Computed values

AsOF in Pna2₁ was studied in rVV10 (remark: doubtful: it relaxed to a cell whose proportions differ from the given one's by over 8%; without LO-TO splitting), where its maximum zone-center phonon frequency (no LO-TO splitting) equals 727 cm-1.